First-principles data

1. CuAg (#59): EAM (force field) bulk modulus B0 111 GPa
2. Ti2NiGa (P4/mmm): MACE-MPA-0 (machine-learned potential) bulk modulus B0 130 GPa
3. VPd2Zn (#123): PET-OMat-S (machine-learned potential) bulk modulus B0 164 GPa
4. AuAsCO (P21/m): LDA bulk modulus B0 28 GPa
5. Al2AsSbO8 (#65): GGA-PBEsol bulk modulus B0 219 GPa
6. TaW2MoAs4 (#25): PET-MAD-S 1.6 (machine-learned potential) bulk modulus B0 186 GPa
7. TiTe4 (#124): r²SCAN bulk modulus B0 30 GPa
8. I4BrCl (P1): HSE06+D3(BJ) bulk modulus B0 10 GPa
9. Sr2CdP2 (#36): PET-MAD-S 1.6 (machine-learned potential) bulk modulus B0 46 GPa
10. HgZn5S5Se (P3m1): PET-MAD-S 1.6 (machine-learned potential) bulk modulus B0 68 GPa
11. B3N2As (#21): GFN1-xTB (tight binding) bulk modulus B0 260 GPa
12. Ag3CuAl4 (#123): MACE-MPA-0 (machine-learned potential) bulk modulus B0 87 GPa
13. Sc2InYN4 (#10): GGA-PBEsol bulk modulus B0 190 GPa
14. MgCd2Cl6 (#12): PET-OMat-S+D3(BJ) (machine-learned potential) bulk modulus B0 22 GPa
15. ZrNbCSn (#164): PET-MAD-S 1.6 (machine-learned potential) bulk modulus B0 116 GPa
16. Ta6PtAg (#200): GGA-PBEsol bulk modulus B0 222 GPa
17. ZrRuFePb (#216): HSE bulk modulus B0 185 GPa
18. Sr2BaCd (P4mm): SevenNet-0 (machine-learned potential) bulk modulus B0 15 GPa
19. zinc germanium nitride (#166): GGA-PBEsol bulk modulus B0 215 GPa
20. ordered Zr0.5Ti0.5O2Br2 (#5): rVV10 bulk modulus B0 19 GPa
21. BaSr2La (#123): r²SCAN bulk modulus B0 14 GPa
22. ScPd4ZnGa2 (P4/mmm): MACE-MPA-0 (machine-learned potential) (remark: doubtful: it relaxed to a cell whose proportions differ from the given one's by over 8%) bulk modulus B0 130 GPa
23. LiBa2RuO6 (#225): SOGGA bulk modulus B0 100 GPa
24. MgBe2Se3 (#9): GGA-PBEsol bulk modulus B0 66 GPa
25. GaAlSTe2 (Cc): PET-OMat-S (machine-learned potential) bulk modulus B0 21 GPa
26. Ta2NbHfN4 (#25): PET-OMat-S (machine-learned potential) bulk modulus B0 307 GPa
27. CuSn4 (Ccce): GGA-PBEsol bulk modulus B0 62 GPa
28. ZrSn3Se8 (#166): rVV10 bulk modulus B0 35 GPa
29. Mg2Ti2Zr (I4/mmm): GGA-PBEsol bulk modulus B0 68 GPa
30. Ti2Se3 (#167): PET-OMat-S (machine-learned potential) bulk modulus B0 75 GPa
31. ordered Ba0.5Ca0.5GeO3 (#225): GGA-PBEsol bulk modulus B0 175 GPa
32. SrSiN2 (#122): PET-MAD-S 1.6 (machine-learned potential) bulk modulus B0 141 GPa